Calculated properties

a rhombohedral Cr3Mg2S8Sc(0001) slab in R-3m (terminated by a half layer of Sc over Mg) was studied in r2SCAN, where its surface energy equals 1.0 J/m2.